The band of the Si-Cl stretch of Cl bonded to Si (2 modes per cell) at the reacting site after the step SiH2Cl2(g) → SiH2Cl* + Cl* (at an adatom and the nearest rest atom (bare Si and bare Si)) on clean Si(111)-2×2 with adatoms (computational cell 1.5 nm² in area) was studied in PBEsol (remark: the product may have lower forms), where its average length of the stretching bonds equals 2.077 Å.